DFT results

Ga2K2O7Sb2 [P-3m1] was studied in r²SCAN, where its electronic permittivity by r2SCAN equals 3.11.